Computed values

HSE06 on r2SCAN geometries predicts that an O atom (neighbours Zn at 1.93 Å (which has 3 O), Zn at 1.97 Å (4 O), In at 2.11 Å (5 O), Zn at 2.26 Å (4 O); 3.2 Å from the defect) at interstitial H (charge -1; as H on metal; nearest metals Zn at 1.7 Å, Zn at 1.8 Å, In at 3.1 Å, In at 3.4 Å and Zn at 3.7 Å) in low-density a-InGaZnO₄ (ρ = 5.24 g/cm³) (remark: such values missed their lab check; a learned potential made the glass; the structure isn't a minimum in HSE06; usually not the lowest form at this charge; includes a lasting rearrangement of the glass) has a nuclear quadrupole coupling constant C_Q of ¹⁷O of -2.69 MHz and an EFG asymmetry parameter η of 0.73.